Simulation summary

Zn3MnTe4 (P-42m), P_Te defect, 1 out of 16
functional: r²SCAN
remark: doubtful
net spin magnetisation per cell: 0.406 Bohr magnetons
largest atomic spin magnetic moment: 4.446 Bohr magnetons

ZnPbRb2F6 (Fm-3m), O_F defect, 1 out of 24
functional: r²SCAN
net spin magnetisation per cell: 1 Bohr magnetons
largest atomic spin magnetic moment: 0.325 Bohr magnetons

NiCeAs (P-6m2), Si_As defect, 1 out of 8
functional: PBEsol
net spin magnetisation per cell: 4.631 Bohr magnetons
largest atomic spin magnetic moment: 0.503 Bohr magnetons
near-Fermi-level density of states (DOS, window half-width ≈ 0.4 eV): 2.526 states/eV per atom
spin polarisation near the Fermi level: 40.46 %

cinnabar (HgS) (P3221), Bi substituting for S, 1 in 12
functional: rev-vdW-DF2
remark: doubtful
net spin magnetisation per cell: 0.110 Bohr magnetons
largest atomic spin magnetic moment: 0.030 Bohr magnetons

SnMnCa2Se4 (P2/m), V_Ca (q = 0) defect (site 2 of 2), 32-atom simulation cell
functional: PBEsol
remark: doubtful
net spin magnetisation per cell: 18 Bohr magnetons

SnTi2ZrS8 (P3m1), Cl_S defect (site 2 of 8), 1 out of 24
functional: r2SCAN+rVV10
remark: doubtful
net spin magnetisation per cell: 0.471 Bohr magnetons
largest atomic spin magnetic moment: 0.075 Bohr magnetons

BiSrCsBr6 (P312), Bi_Br (q = 0) defect, 27-atom simulation cell
functional: r2SCAN+D4
net spin magnetisation per cell: 2 Bohr magnetons
largest atomic spin magnetic moment: 1.010 Bohr magnetons

GaIn3Se2S2 (P3m1), V_In (q = 0) defect (site 2 of 6), 48-atom simulation cell
functional: rVV10
remark: doubtful: the moment doesn't fit the electron count, so bands are partly filled on this k-mesh
net spin magnetisation per cell: 0.778 Bohr magnetons
largest atomic spin magnetic moment: 0.163 Bohr magnetons